crystal  space group  case  functional  result
La2Zn4SnGe3  P-4m2  neutral Sn-on-Ge antisite (4-fold site), 30-atom cell  AM05  average DOS within approximately ±0.4 eV of the Fermi level 0.410 states/eV per atom
AgBiSTe  P4/nmm, no. 129  Ti dopant on a Bi site, 1 in 8  r2SCAN  average DOS within approximately ±0.4 eV of the Fermi level 0.229 states/eV per atom; spin polarisation near the Fermi level 17.79 %; net magnetic moment of the simulation cell (spin only) 0.974 μ_B; largest atomic spin magnetic moment 0.850 μ_B